formula	space group	theory	calculated smallest direct gap [eV]
KSbO3	No. 148	PBEsol	2.792
BiCuO2	No. 71	HSE06	1.709